Calculated properties

compound; symmetry; system; functional; remark; result
CoTeS; P3m1; 2D form, 1 monolayer; r²SCAN; -; density of states within about 0.2 eV of the Fermi energy 0.389 states/eV per atom
CdPbO3; R-3; (10-11) surface, 9.3 Å film; r²SCAN; -; ionization energy 6.65 eV
Ga2SSeTe; Cc; Br substituting for Se, 1 in 6; HSE06; doubtful: it includes the strain energy of another functional's geometry; ΔE_sub 1.58 eV
D019 WIr3; P63/mmc; palladium replacing iridium, sublattice concentration 1/18; rev-vdW-DF2; -; density of states within about 0.4 eV of the Fermi energy 0.609 states/eV per atom
FeCo2Ni4; R3m; -; r²SCAN; without LO-TO splitting; top zone-centre optical mode 298 1/cm
HfZr2TiS4O4; C2; -; rMS-RPBEl; doubtful: the cell and its end members may not have kept one structure; enthalpy of mixing ΔH_mix from the C222 end members HfZr2TiO8 and HfZr2TiS8 188.1 meV atom⁻¹
ordered Hf0.5Ti0.5S; Imm2; -; r²SCAN; -; "density of states within about 0.4 eV of the Fermi energy 0.182 states/eV per atom; enthalpy of mixing ΔH_mix from the P-6m2 end members TiS and HfS 10.51 meV atom⁻¹"
ordered Ge1.5Si1.5N4; P-6; -; DSH; -; "calculated largest energy gap near the Fermi level 5.645 eV; calculated highest occupied to lowest unoccupied eigenvalue gap 5.645 eV"
MnCo3B2; Fmm2; -; r²SCAN; -; "density of states within about 0.2 eV of the Fermi energy 0.522 states/eV per atom; spin polarization P close to the Fermi level -21.19 %; largest local magnetic moment (spin contribution) 2.919 μ_B"
CsSrF3; P4/mbm; neutral missing fluorine atom (2-fold site), 30 atoms per supercell; PBEsol; -; "net spin magnetisation per cell 1 μ_B; largest local magnetic moment (spin contribution) 0.026 μ_B"
Nb10C7; C2/m; (010) facet, t_film = 15.5 Å; PBEsol; -; "average nearest-neighbor distance 2.117 Å; slab thickness d between the centres of the outermost atoms 13.85 Å; separation of the closest pair of atoms 2.030 Å"
Y2GaAu; Amm2; -; HSE06; -; calculated bandgap energy 0.00 eV
Au6AgBi5In4; Fmmm; -; PBEsol; doubtful: the cell and its end members may not have kept one structure; enthalpy of mixing ΔH_mix from the Pmmm end members Au3Ag3In2 and Au3Bi3In2 27.73 meV atom⁻¹
TiIrAu; C2/m; -; r²SCAN; -; density of states within about 0.4 eV of the Fermi energy 0.555 states/eV per atom
BiIn3Se6; P21/m; (010) facet, t_film = 4.1 Å; HSE12; -; calculated direct gap Eg,dir 2.577 eV
AgCu; P4/nmm; -; r²SCAN; -; volume 14.4 A^3/atom